Computed values

At the DFT (r2SCAN) level, Fe₂₅Mo₄ [I4̄3m] shows an EFG V_zz (Mo) of 1.41 ×10²¹ V/m², a (V_xx − V_yy)/V_zz at the Mo site of 0.00, a magnitude of the Mo quadrupole coupling constant of 0.753 MHz and a highest zero-field quadrupole resonance frequency of the Mo nuclei of 0.226 MHz. At the DFT (r2SCAN) level, InIrSr₂ [Amm2] shows an EFG V_zz (In) of 15.9 ×10²¹ V/m², a (V_xx − V_yy)/V_zz at the In site of 0.24, a magnitude of the In quadrupole coupling constant of 297 MHz and a highest zero-field quadrupole resonance frequency of the In nuclei of 49.2 MHz. According to DFT (r2SCAN), Mn₆CN [R3̄] has an EFG V_zz (Mn) of -6.89 ×10²¹ V/m², a (V_xx − V_yy)/V_zz at the Mn site of 0.42, a magnitude of the Mn quadrupole coupling constant of 54.9 MHz, a highest zero-field quadrupole resonance frequency of the Mn nuclei of 15.9 MHz, an EFG V_zz (C) of -0.42 ×10²¹ V/m² and a (V_xx − V_yy)/V_zz at the C site of 0.90. According to DFT (r2SCAN), Rh₂CaSiP [I4mm] has an EFG V_zz (Ca) of -1.32 ×10²¹ V/m², a (V_xx − V_yy)/V_zz at the Ca site of 0.00, a magnitude of the Ca quadrupole coupling constant of 1.30 MHz, a highest zero-field quadrupole resonance frequency of the Ca nuclei of 0.279 MHz, an EFG V_zz (Rh) of -2.03 ×10²¹ V/m² and a (V_xx − V_yy)/V_zz at the Rh site of 0.46. At the r2SCAN+rVV10 level, GeSiAsP [P3m1] shows an EFG V_zz (As) of -7.55 ×10²¹ V/m², a (V_xx − V_yy)/V_zz at the As site of 0.00, a magnitude of the As quadrupole coupling constant of 56.8 MHz, a highest zero-field quadrupole resonance frequency of the As nuclei of 28.4 MHz, an EFG V_zz (P) of -6.70 ×10²¹ V/m² and a (V_xx − V_yy)/V_zz at the P site of 0.00. At the DFT (r2SCAN) level, Ni₄DyB [P6/mmm] shows an EFG V_zz (B) of -0.57 ×10²¹ V/m², a (V_xx − V_yy)/V_zz at the B site of 0.00, a magnitude of the B quadrupole coupling constant of 0.555 MHz and a highest zero-field quadrupole resonance frequency of the B nuclei of 0.278 MHz. According to r2SCAN+rVV10, AcKS₂ [R3̄m] has an EFG V_zz (S) of 0.21 ×10²¹ V/m², a (V_xx − V_yy)/V_zz at the S site of 0.00, a magnitude of the S quadrupole coupling constant of 0.344 MHz and a highest zero-field quadrupole resonance frequency of the S nuclei of 0.172 MHz. According to DFT (r2SCAN), U6Co12Ge4C [Im-3m] has an EFG V_zz (Co) of -3.65 ×10²¹ V/m², a (V_xx − V_yy)/V_zz at the Co site of 0.84, a magnitude of the Co quadrupole coupling constant of 37.0 MHz, a highest zero-field quadrupole resonance frequency of the Co nuclei of 7.34 MHz, an EFG V_zz (Ge) of -1.40 ×10²¹ V/m² and a (V_xx − V_yy)/V_zz at the Ge site of 0.00. At the DFT (r2SCAN) level, SrRhCuAs2 [I-4m2] shows an EFG V_zz (Sr) of -0.94 ×10²¹ V/m², a (V_xx − V_yy)/V_zz at the Sr site of 0.00, a magnitude of the Sr quadrupole coupling constant of 6.94 MHz, a highest zero-field quadrupole resonance frequency of the Sr nuclei of 1.16 MHz, an EFG V_zz (Rh) of 4.68 ×10²¹ V/m² and a (V_xx − V_yy)/V_zz at the Rh site of 0.00. At the DFT (r2SCAN) level, Rh₂MgB [Pmma] shows an EFG V_zz (Mg) of -0.50 ×10²¹ V/m², a (V_xx − V_yy)/V_zz at the Mg site of 0.78, a magnitude of the Mg quadrupole coupling constant of 2.43 MHz, a highest zero-field quadrupole resonance frequency of the Mg nuclei of 0.666 MHz, an EFG V_zz (B) of 0.46 ×10²¹ V/m² and a (V_xx − V_yy)/V_zz at the B site of 0.02. At the DFT (r2SCAN) level, Rh₃ScLa₂Ge₄ [P4̄m2] shows an EFG V_zz (La) of 5.65 ×10²¹ V/m², a (V_xx − V_yy)/V_zz at the La site of 0.35, a magnitude of the La quadrupole coupling constant of 28.2 MHz, a highest zero-field quadrupole resonance frequency of the La nuclei of 5.96 MHz, an EFG V_zz (Sc) of 1.35 ×10²¹ V/m² and a (V_xx − V_yy)/V_zz at the Sc site of 0.00. At the DFT (r2SCAN) level, Pd₆VNb [P4/mmm] shows an EFG V_zz (Nb) of -2.48 ×10²¹ V/m², a (V_xx − V_yy)/V_zz at the Nb site of 0.00, a magnitude of the Nb quadrupole coupling constant of 19.2 MHz, a highest zero-field quadrupole resonance frequency of the Nb nuclei of 3.20 MHz, an EFG V_zz (V) of 2.23 ×10²¹ V/m² and a (V_xx − V_yy)/V_zz at the V site of 0.00. According to r2SCAN+U, LiMnVF6 [P321] has an EFG V_zz (Mn) of -1.87 ×10²¹ V/m², a (V_xx − V_yy)/V_zz at the Mn site of 0.60, a magnitude of the Mn quadrupole coupling constant of 14.9 MHz, a highest zero-field quadrupole resonance frequency of the Mn nuclei of 4.21 MHz, an EFG V_zz (V) of -8.80 ×10²¹ V/m² and a (V_xx − V_yy)/V_zz at the V site of 0.49. At the DFT (r2SCAN) level, LaRhZn4 [F-43m] shows an EFG V_zz (La) of 0.00 ×10²¹ V/m², an EFG V_zz (Rh) of 0.00 ×10²¹ V/m², an EFG V_zz (Zn) of -1.33 ×10²¹ V/m², a (V_xx − V_yy)/V_zz at the Zn site of 0.00, a magnitude of the Zn quadrupole coupling constant of 3.93 MHz and a highest zero-field quadrupole resonance frequency of the Zn nuclei of 1.18 MHz. At the DFT (r2SCAN) level, Al₂CS [P4̄m2] shows an EFG V_zz (S) of 4.33 ×10²¹ V/m², a (V_xx − V_yy)/V_zz at the S site of 0.00, a magnitude of the S quadrupole coupling constant of 7.27 MHz and a highest zero-field quadrupole resonance frequency of the S nuclei of 3.63 MHz. According to DFT (r2SCAN), In₂Au₅Ge [P1] has an EFG V_zz (Ge) of -3.47 ×10²¹ V/m², a (V_xx − V_yy)/V_zz at the Ge site of 0.92, a magnitude of the Ge quadrupole coupling constant of 16.5 MHz and a highest zero-field quadrupole resonance frequency of the Ge nuclei of 2.54 MHz. At the r2SCAN+rVV10 level, PdMnTe₃ [Pm] shows an EFG V_zz (Mn) of -3.44 ×10²¹ V/m², a (V_xx − V_yy)/V_zz at the Mn site of 0.07, a magnitude of the Mn quadrupole coupling constant of 27.4 MHz, a highest zero-field quadrupole resonance frequency of the Mn nuclei of 8.22 MHz, an EFG V_zz (Pd) of 2.38 ×10²¹ V/m² and a (V_xx − V_yy)/V_zz at the Pd site of 0.36. At the DFT (r2SCAN) level, Y2Ru2Al [Cmce] shows an EFG V_zz (Al) of 4.45 ×10²¹ V/m², a (V_xx − V_yy)/V_zz at the Al site of 0.93, a magnitude of the Al quadrupole coupling constant of 15.8 MHz and a highest zero-field quadrupole resonance frequency of the Al nuclei of 4.22 MHz. At the r2SCAN+rVV10 level, BiN2F5 [Immm] shows an EFG V_zz (Bi) of 70.1 ×10²¹ V/m², a (V_xx − V_yy)/V_zz at the Bi site of 0.03, a magnitude of the Bi quadrupole coupling constant of 715 MHz, a highest zero-field quadrupole resonance frequency of the Bi nuclei of 119 MHz, an EFG V_zz (N) of -11.4 ×10²¹ V/m² and a (V_xx − V_yy)/V_zz at the N site of 0.01. At the DFT (r2SCAN) level, Cu4TiS4 [I-42m] shows an EFG V_zz (Ti) of 0.63 ×10²¹ V/m², a (V_xx − V_yy)/V_zz at the Ti site of 0.00, a magnitude of the Ti quadrupole coupling constant of 3.77 MHz, a highest zero-field quadrupole resonance frequency of the Ti nuclei of 0.808 MHz, an EFG V_zz (S) of -1.46 ×10²¹ V/m² and a (V_xx − V_yy)/V_zz at the S site of 0.02. According to r2SCAN+rVV10, Pa₂In₂S₅ [Cmce] has an EFG V_zz (In) of -2.73 ×10²¹ V/m², a (V_xx − V_yy)/V_zz at the In site of 0.70, a magnitude of the In quadrupole coupling constant of 51.0 MHz and a highest zero-field quadrupole resonance frequency of the In nuclei of 8.14 MHz. At the DFT (r2SCAN) level, Al₂Ru₃La₅ [I2₁3] shows an EFG V_zz (Ru) of -16.1 ×10²¹ V/m², a (V_xx − V_yy)/V_zz at the Ru site of 0.78, a magnitude of the Ru quadrupole coupling constant of 179 MHz, a highest zero-field quadrupole resonance frequency of the Ru nuclei of 49.0 MHz, an EFG V_zz (Al) of 2.60 ×10²¹ V/m² and a (V_xx − V_yy)/V_zz at the Al site of 0.00. According to DFT (r2SCAN), Sn₄Au₃PdLa₂ [P4̄m2] has an EFG V_zz (La) of 3.93 ×10²¹ V/m², a (V_xx − V_yy)/V_zz at the La site of 0.37, a magnitude of the La quadrupole coupling constant of 19.6 MHz, a highest zero-field quadrupole resonance frequency of the La nuclei of 4.14 MHz, an EFG V_zz (Pd) of -2.94 ×10²¹ V/m² and a (V_xx − V_yy)/V_zz at the Pd site of 0.00. According to DFT (r2SCAN), La2CuAu [P21/m] has an EFG V_zz (Cu) of 3.89 ×10²¹ V/m², a (V_xx − V_yy)/V_zz at the Cu site of 0.05, a magnitude of the Cu quadrupole coupling constant of 20.7 MHz and a highest zero-field quadrupole resonance frequency of the Cu nuclei of 10.3 MHz. According to r2SCAN+rVV10, ordered Sr₀.₅Ca₀.₅Se [P4/mmm] has an EFG V_zz (Sr) of 0.039 ×10²¹ V/m², a (V_xx − V_yy)/V_zz at the Sr site of 0.00, a magnitude of the Sr quadrupole coupling constant of 0.287 MHz, a highest zero-field quadrupole resonance frequency of the Sr nuclei of 0.048 MHz, an EFG V_zz (Ca) of -0.059 ×10²¹ V/m² and a (V_xx − V_yy)/V_zz at the Ca site of 0.00. At the DFT (r2SCAN) level, Ca₈N₄S [F4̄3m] shows an EFG V_zz (N) of -0.92 ×10²¹ V/m², a (V_xx − V_yy)/V_zz at the N site of 0.00, a magnitude of the N quadrupole coupling constant of 0.455 MHz, a highest zero-field quadrupole resonance frequency of the N nuclei of 0.341 MHz and an EFG V_zz (S) of 0.00 ×10²¹ V/m². At the DFT (r2SCAN) level, YSc2S3 [Immm] shows an EFG V_zz (Y) of -2.71 ×10²¹ V/m², a (V_xx − V_yy)/V_zz at the Y site of 0.22, an EFG V_zz (Sc) of 0.76 ×10²¹ V/m², a (V_xx − V_yy)/V_zz at the Sc site of 0.08, a magnitude of the Sc quadrupole coupling constant of 4.02 MHz and a highest zero-field quadrupole resonance frequency of the Sc nuclei of 0.860 MHz. At the DFT (r2SCAN) level, Al₉Ir₃Mg₂ [Cmcm] shows an EFG V_zz (Mg) of -0.06 ×10²¹ V/m², a (V_xx − V_yy)/V_zz at the Mg site of 0.56, a magnitude of the Mg quadrupole coupling constant of 0.299 MHz and a highest zero-field quadrupole resonance frequency of the Mg nuclei of 0.085 MHz. According to DFT (r2SCAN), HfZr2Rh2PdAl3 [Amm2] has an EFG V_zz (Hf) of 13.6 ×10²¹ V/m², a (V_xx − V_yy)/V_zz at the Hf site of 0.27, a magnitude of the Hf quadrupole coupling constant of 1110 MHz, a highest zero-field quadrupole resonance frequency of the Hf nuclei of 236 MHz, an EFG V_zz (Zr) of 5.13 ×10²¹ V/m² and a (V_xx − V_yy)/V_zz at the Zr site of 0.46. At the DFT (r2SCAN) level, ZrAgZn [C2/m] shows an EFG V_zz (Zn) of -4.80 ×10²¹ V/m², a (V_xx − V_yy)/V_zz at the Zn site of 0.90, a magnitude of the Zn quadrupole coupling constant of 14.2 MHz and a highest zero-field quadrupole resonance frequency of the Zn nuclei of 3.81 MHz. At the DFT (r2SCAN) level, YRu [P63/mmc] shows an EFG V_zz (Y) of 6.93 ×10²¹ V/m², a (V_xx − V_yy)/V_zz at the Y site of 0.00, an EFG V_zz (Ru) of 9.97 ×10²¹ V/m², a (V_xx − V_yy)/V_zz at the Ru site of 0.00, a magnitude of the Ru quadrupole coupling constant of 111 MHz and a highest zero-field quadrupole resonance frequency of the Ru nuclei of 33.3 MHz. According to r2SCAN+rVV10, GaAgSiSe₄ [I4̄] has an EFG V_zz (Si) of -0.24 ×10²¹ V/m², a (V_xx − V_yy)/V_zz at the Si site of 0.00, an EFG V_zz (Se) of -23.8 ×10²¹ V/m² and a (V_xx − V_yy)/V_zz at the Se site of 0.89.